Calculations on CuSb2Sn (I-42d, tetragonal) with LDA yield a DOS within ~0.2 eV of EF of 0.520 states/eV per atom.
Calculations on Pd5Sn (Cmmm, orthorhombic) with r2SCAN yield a DOS within ~0.2 eV of EF of 0.568 states/eV per atom.
Calculations on Rh3Ru (P63/mmc, hexagonal) with r2SCAN+rVV10 yield a DOS within ~0.2 eV of EF of 1.373 states/eV per atom.
With PBEsol, we obtain for the (0001) surface of Fe3Ir (R-3m) (4.3 Å film) a DOS within ~0.2 eV of EF of 1.138 states/eV per atom, a DOS spin polarization near EF of -16.59 % and a largest atomic spin magnetic moment of 2.937 μ_B.
Calculations on a (001) slab of Ag2AuSn4 (C2/m, monoclinic) (16.6 Å slab) with r2SCAN yield a DOS within ~0.2 eV of EF of 0.385 states/eV per atom.
With r2SCAN+D3(BJ)-ATM, we obtain for a (010) slab of SiV5 (Cmmm, orthorhombic) (18.3 Å slab) a DOS within ~0.2 eV of EF of 0.961 states/eV per atom.
Calculations on Al3Co2PdZr3 (P-62m, hexagonal) with LDA yield a DOS within ~0.2 eV of EF of 0.564 states/eV per atom.
Calculations on PdPtSeTe3 (P3m1, trigonal) with LDA yield a DOS within ~0.2 eV of EF of 0.493 states/eV per atom.
Calculations on a (001) slab of Ge3Sc (Cmcm, orthorhombic) (7.6 Å slab) with LDA yield a DOS within ~0.2 eV of EF of 0.413 states/eV per atom.
Calculations on a (100) slab of AgGa2Sc2 (P4/mbm, tetragonal) (13.4 Å slab) with LDA yield a DOS within ~0.2 eV of EF of 0.914 states/eV per atom.
With r2SCAN+SOC, we obtain for a (11-20) slab of LaRhSr2 (R3m, rhombohedral) (10.4 Å slab) a DOS within ~0.2 eV of EF of 0.811 states/eV per atom.
Calculations on a (110) slab of AgAuScY (F-43m, cubic) (7.4 Å slab) with HISS yield a DOS within ~0.2 eV of EF of 0.665 states/eV per atom.
With HSEsol, we obtain for the (010) surface of MnCoGe (Pnma) (7.4 Å film) a DOS within ~0.2 eV of EF of 0.213 states/eV per atom, a DOS spin polarization near EF of 4.77 % and a largest atomic spin magnetic moment of 4.134 μ_B.
With LDA, we obtain for a (100) slab of InNi5 (Cmmm, orthorhombic) (3.6 Å slab) a DOS within ~0.2 eV of EF of 1.622 states/eV per atom, a DOS spin polarization near EF of -61.40 % and a largest atomic spin magnetic moment of 0.524 μ_B.
Calculations on AsLa2Sb (P63/mmc, hexagonal) with WC yield a DOS within ~0.2 eV of EF of 0.193 states/eV per atom.
Calculations on SrScIn (P4/nmm) with PBEsol yield a DOS within ~0.2 eV of EF of 0.698 states/eV per atom, a polycrystalline shear modulus in the Voigt-Reuss-Hill approximation of 17.63 GPa, a polycrystalline Young's modulus (Hill) of 45.51 GPa, an elastic stiffness constant C11 of 58.36 GPa, an elastic stiffness constant C12 of 16.74 GPa and an elastic stiffness constant C13 of 30.99 GPa.
Calculations on a (10-10) slab of CLa3Sb (P63/mmc, hexagonal) (6.0 Å slab) with r2SCAN yield a DOS within ~0.2 eV of EF of 1.075 states/eV per atom.
With SG4, we obtain for Ag2In3Sn2 (C2/m, monoclinic) (remark: doubtful) a DOS within ~0.2 eV of EF of 0.358 states/eV per atom.
Calculations on the (101) surface of ThAsS (P4/nmm) (7.2 Å film) with r2SCAN yield a DOS within ~0.2 eV of EF of 0.432 states/eV per atom.
With HSE06, we obtain for Au6HfPd2 (C2/m, monoclinic) a DOS within ~0.2 eV of EF of 0.270 states/eV per atom.
With r2SCAN+SOC, we obtain for a (110) slab of Nb5Te4 (I4/m, tetragonal) (7.3 Å slab) a DOS within ~0.2 eV of EF of 0.522 states/eV per atom.
With r2SCAN, we obtain for a (101) thin film of PtTi4Zn (≈9 Å thick, Ti → Mn substitution at the outermost Ti sites) (remark: doubtful) a DOS within ~0.2 eV of EF of 0.683 states/eV per atom, a DOS spin polarization near EF of 9.38 % and a largest atomic spin magnetic moment of 4.166 μ_B.
Calculations on the (110) surface of V5Mo4 (I4/mmm) (12.9 Å film) with PBEsol yield a DOS within ~0.2 eV of EF of 0.935 states/eV per atom.
Calculations on a (110) slab of Te4VZr2 (C2/m, monoclinic) (11.2 Å slab) with r2SCAN yield a DOS within ~0.2 eV of EF of 0.399 states/eV per atom, a DOS spin polarization near EF of 22.06 % and a largest atomic spin magnetic moment of 2.557 μ_B.